- •C≡Si_3 centre near the polar-face 4H-SiC/SiO<sub>2</sub> interface, 0.8 Å into the 4H-SiC from interface 2, the C face, (000-1), of 4H-SiC against SiO2, total charge +1, reaction: among the atoms of C-H + H on an anion, a step that breaks O-H and forms C-H: r2SCAN (remark: one path at one site in one model; a more direct path may be much lower; the reactants have a lower arrangement; only H's modes are counted; the same calculation in HSE06 missed its lab check) zero-point correction to the forward barrier (with hydrogen) -0.155 eV, zero-point correction to the forward barrier (with deuterium) -0.110 eV, zero-point correction to the reverse barrier (with hydrogen) -0.120 eV, zero-point correction to the reverse barrier (with deuterium) -0.085 eV, zero-point correction to the reaction energy (with hydrogen) -0.035 eV, zero-point correction to the reaction energy (with deuterium) -0.025 eV
- Ge DB with Ge_2O backbonding near the HfO<sub>2</sub>/Ge(001) interface, 0.4 Å into the Ge from interface 2, the lower (001) face of Ge against HfO2, total charge 0, reaction: among the atoms of Ge-H + HF, a step that breaks Ge-H, O-Hf, Hf-O, O-H and Hf-F and forms Ge-F, Hf-O and H-H: r2SCAN (remark: one path at one site in one model; a more direct path may be much lower; an end point may not be fully relaxed; may include a change elsewhere in the stack; more than one step, with one saddle converged; the path dips below its start; only H's modes are counted; not checked against measurements) zero-point correction to the forward barrier (with hydrogen) -0.135 eV, zero-point correction to the forward barrier (with deuterium) -0.095 eV, zero-point correction to the reverse barrier (with hydrogen) -0.028 eV, zero-point correction to the reverse barrier (with deuterium) -0.020 eV, zero-point correction to the reaction energy (with hydrogen) -0.106 eV, zero-point correction to the reaction energy (with deuterium) -0.075 eV
- an S vacancy near the interface of amorphous HfO2 on monolayer WS2, 1.5 Å into the monolayer WS2 from interface 2, total charge +1, reaction: H in the S vacancy → the vacancy + H on a nearby anion: r2SCAN+rVV10 (remark: one path at one site in one model; the products have a lower arrangement; only H's modes are counted; not checked against measurements) zero-point correction to the forward barrier (with hydrogen) 0.006 eV, zero-point correction to the forward barrier (with deuterium) 0.004 eV, zero-point correction to the reverse barrier (with hydrogen) -0.118 eV, zero-point correction to the reverse barrier (with deuterium) -0.084 eV, zero-point correction to the reaction energy (with hydrogen) 0.124 eV, zero-point correction to the reaction energy (with deuterium) 0.088 eV
- an In dangling bond (backed by two P and one O) near the interface of Al2O3 on In-terminated InP(001), 0.4 Å into the InP from interface 2, the lower cation-terminated (001) face of InP against Al2O3, total charge 0, reaction: In• + NH3 → In-NH2 + H: r2SCAN (remark: one path at one site in one model; the released atom ends up bonded, not free; only H's modes are counted, with one too many at the saddle; not checked against measurements) zero-point correction to the forward barrier (with hydrogen) -0.205 eV, zero-point correction to the forward barrier (with deuterium) -0.145 eV, zero-point correction to the reverse barrier (with hydrogen) -0.051 eV, zero-point correction to the reverse barrier (with deuterium) -0.036 eV, zero-point correction to the reaction energy (with hydrogen) -0.154 eV, zero-point correction to the reaction energy (with deuterium) -0.109 eV